DFT results

| Compound | Case | Functional | Remark | Result |
|---|---|---|---|---|
| benzotriazole adsorbed on diamond(100)-(2×1), with one H on each dimer atom | coverage 0.99 per nm², intact | rev-vdW-DF2//r2SCAN+rVV10 | not checked against measurements | adsorption energy E_ads (negative = exothermic) -0.51 eV |
| C2H2 adsorbed on Si-terminated Mo3Si(110) | - | r2SCAN+rVV10//rev-vdW-DF2 | the same calculation in rev-vdW-DF2 missed its lab check | E_ads (negative if bound) -2.41 eV; formation energy with CH₄(g) and H₂(g) as reference states 2.50 eV |
| H2O adsorbed on fluorinated α-Al2O3(1-102), with 8.2 terminal F and 8.2 bridging F per nm² | coverage 0.82 per nm², intact | rev-vdW-DF2//r2SCAN+rVV10 | not checked against measurements; the surface is metastable, as it has a lower form; a bond of the surface opens | adsorption energy E_ads (negative = exothermic) -1.75 eV |
| cyclo[CH(CH(CH3)2)CH2CH2CH(CH3)CH2CH2] adsorbed on Ru(10-11) | - | r2SCAN+rVV10//rev-vdW-DF2 | the same calculation in rev-vdW-DF2 missed its lab check | E_ads (negative if bound) -1.53 eV; formation energy with CH₄(g) and H₂(g) as reference states 5.57 eV |
| [AlMe2(OiPr)]2 adsorbed on bare Cu(111) | coverage 0.67 per nm², intact | vdW-DF2 | the same calculation in r2SCAN+rVV10 missed its lab check | adsorption energy E_ads (negative = exothermic) -0.72 eV |
| hexafluoroacetylacetone (enol) adsorbed on α-cristobalite SiO2(101) with 4.9 Si-CH3 per nm² | coverage 0.61 per nm², intact | RPBE-D3//r2SCAN+rVV10 | not checked against measurements | adsorption energy E_ads (negative = exothermic) -0.38 eV |
| atomic H adsorbed on AlN(10-10), with one F on each top Al and one H on each top N | coverage 1.08 per nm² | r2SCAN+rVV10 | not checked against measurements | adsorption energy E_ads (negative = exothermic) -0.11 eV; Ead referenced to 0.5 H₂ 2.23 eV |
| SiCl₄-adsorbed slab of hydroxylated tetragonal SrTiO₃(001), SrO-ended, with 3.3/nm² OH bridging pairs of Sr and 3.3/nm² lattice OH | coverage 0.83 per nm², intact | RPBE-D3//r2SCAN+rVV10 | not checked against measurements; the real surface's reconstruction is left out; the surface is metastable, as it has a lower form; at best metastable, as a reacted form is lower in r2SCAN+rVV10; a bond of the surface opens | adsorption energy E_ads (negative = exothermic) -2.25 eV |
| dimethylaminotrimethylsilane (DMATMS) inhibitor on uncovered Ir(111) | coverage 0.98 per nm², intact | rev-vdW-DF2 | the same calculation in r2SCAN+rVV10 missed its lab check | adsorption energy E_ads (negative = exothermic) -1.13 eV |
| butanal adsorbed on W(110), with half a layer of O in threefold hollows (2×1) | coverage 0.88 per nm², intact | r2SCAN+rVV10 | not checked against measurements | adsorption energy E_ads (negative = exothermic) -1.87 eV |
| TiCl₄ adsorbate on a clean TaC(100) substrate | coverage 0.78 per nm², intact | vdW-DF2 | the same calculation in r2SCAN+rVV10 missed its lab check | adsorption energy E_ads (negative = exothermic) -3.37 eV |
| MoOF₄ adsorbed on the Mo (110) facet | - | RPBE//rev-vdW-DF2 | the same calculation in rev-vdW-DF2 missed its lab check | E_ads (negative if bound) -2.01 eV; formation energy ΔEf with respect to solid molybdenum and gaseous HF, H₂O and H₂ -3.27 eV |
| SiCl₄ adsorbed on TiN(111) terminated by a NH monolayer that continues the N sublattice | coverage 1.08 per nm², intact | r2SCAN+rVV10 | not checked against measurements; an idealized termination | adsorption energy E_ads (negative = exothermic) -0.40 eV |
| SiH₂F₂(ads) on Si-terminated TiSi₂(111), C54 phase | - | RPBE//rev-vdW-DF2 | the same calculation in rev-vdW-DF2 missed its lab check; some starts fell apart, so it may be short-lived | E_ads (negative if bound) 0.18 eV; formation energy E_f with respect to gaseous HF, SiH₄ and H₂ -2.04 eV |
| SF₆ adsorbed at the bare (1̄11) face of monoclinic HfO₂ | coverage 0.76 per nm², intact | r2SCAN+rVV10 | not checked against measurements | adsorption energy E_ads (negative = exothermic) -0.45 eV |
| Co(CO)₃(NO) on Al/Co-terminated CoAl(110) | - | optB88-vdW//rev-vdW-DF2 | the same calculation in rev-vdW-DF2 missed its lab check; some starts fell apart, so it may be short-lived | E_ads (negative if bound) -2.87 eV; E_form (ref. Co(s), CH₄(g), H₂O(g), NH₃(g), H₂(g)) 5.36 eV |
| MeNH2 adsorbed on bare Si(100), with buckled dimers (p(2×2)) | coverage 0.85 per nm², intact | CCSD(T)-corrected RPA+rSE//r2SCAN+rVV10 | this method missed its lab check | adsorption energy E_ads (negative = exothermic) -1.94 eV |
| ClF₃ on hydroxylated rutile SnO₂(110) (4.7 terminal OH, 4.7 bridging OH per nm²) | coverage 0.78 per nm², intact | HSE06-D3//r2SCAN+rVV10 | not checked against measurements; depends on the slab's thickness; a bond of the surface opens | adsorption energy E_ads (negative = exothermic) -0.70 eV |
| ZrCl₄-adsorbed hydroxylated anatase TiO₂ (001) surface, 4.7 terminal OH groups/nm² | coverage 0.78 per nm², intact | RPA@PBEsol//r2SCAN+rVV10 | not checked against measurements; the real surface's reconstruction is left out | adsorption energy E_ads (negative = exothermic) -1.83 eV |
| Rh(acac)3 adsorbed on Rh(111) precovered with 3.8 CO per nm² | 1.57 nm² cell, acac: acetylacetonate | rev-vdW-DF2 | this method missed its lab check on clean surfaces | E_ads (negative if bound) -2.97 eV; weakening of adsorption relative to the clean surface (positive if weaker) -0.53 eV |
| MeOH adsorbed on a free monolayer of MoS2 | coverage 0.72 per nm², intact | RPBE-D3//r2SCAN+rVV10 | not checked against measurements | adsorption energy E_ads (negative = exothermic) -0.22 eV |
| pyrrole adsorbed on bare β-Mo2N(001) | coverage 0.69 per nm², intact | rev-vdW-DF2 | the same calculation in r2SCAN+rVV10 missed its lab check; the surface is metastable, as it has a lower form | adsorption energy E_ads (negative = exothermic) -1.87 eV |
| RhF5 adsorbed on Si-terminated MnP-type RhSi(011) (axes b < a < c) | - | r2SCAN+rVV10//rev-vdW-DF2 | the same calculation in rev-vdW-DF2 missed its lab check | E_ads (negative if bound) -7.40 eV; formation energy referenced to solid Rh and gas-phase HF and H₂ -0.83 eV |